Ag2ZnSnS4 [I-42m], +1.6% biaxial strain in the (100) plane by GGA-PBEsol => lattice constant c 12.07 Å, density 4.895 g/cm³, mean distance to the nearest neighbour 2.398 Å, shortest distance from Zn to its first shell of neighbours 2.347 Å, longest distance from Zn to its first shell of neighbours 2.347 Å, strain normal to the (100) plane -2.478 %; vs expt.: unstrained Ag2ZnSnS4 (pirquitasite, I-4): density 4.822 g/cm³ (X-ray density, natural mineral); unstrained Ag2ZnSnS4 (pirquitasite, stannite type, I-42m): a = 5.786, c = 10.829 Å
MgGe2SnS5 [P3m1] by HSE => calculated band gap 0.31 eV
tetragonal LaO<sub>4</sub>V [I4<sub>1</sub>/amd, No. 141], +3% biaxial strain in the (100) plane, other dimensions held by r²SCAN (remark: doubtful) => hole mass (harmonic mean over directions) 1.599 m_e
GaF3 [R-3c], on the lattice of AlF3 by GGA-PBE (remark: without LO-TO splitting) => highest zone-center phonon 638 cm⁻¹
Cu2ZrN2 [P-3m1] by PET-OMAD-S (machine-learned potential) => shear modulus (Hill average) 75.28 GPa, Young's modulus (Hill average) 197.9 GPa, elastic constant C11 365.1 GPa, elastic constant C12 139.8 GPa, elastic constant C13 153.4 GPa, elastic constant C33 158.0 GPa
rhombohedral Co<sub>3</sub>RuSi<sub>4</sub> [R3, No. 146] by GGA-PBEsol => magnetic moment 0.10 μB per atom
monoclinic Al<sub>2</sub>As<sub>3</sub>GaIn<sub>3</sub>P<sub>3</sub> [Cm, No. 8], -3% uniaxial strain along [001] by GGA-PBEsol => hole mass (harmonic mean over directions) 0.208 m_e, energy relative to the unstrained cell 6.574 meV/atom, uniaxial stress, positive in tension -2.837 GPa
In4Al2As3Sb3 [P3m1] by PET-OMat-S (machine-learned potential) => shear modulus (Hill average) 23.87 GPa, Young's modulus (Hill average) 60.95 GPa, elastic constant C11 81.48 GPa, elastic constant C12 30.02 GPa, elastic constant C13 24.14 GPa, elastic constant C33 89.58 GPa
trigonal C<sub>2</sub>GeSi<sub>2</sub>Sn [P3m1, No. 156], +3.6% biaxial strain in the (0001) plane by GGA-PBEsol => volume 16.3 Å³ per atom
rhombohedral GaGdO<sub>3</sub> [R3c, No. 161] by HSE => magnetic moment 1.40 μB per atom
monoclinic O<sub>5</sub>SnW [Pm, No. 6], +3% shear strain between [001] and [010] by PET-OMAD-S+D3(BJ) (machine-learned potential) => shear stress 1.315 GPa
tetragonal O<sub>6</sub>TeW [P4/mmm, No. 123] by WC (remark: doubtful: it includes the strain energy of another functional's geometry) => formation energy -1.47 eV per atom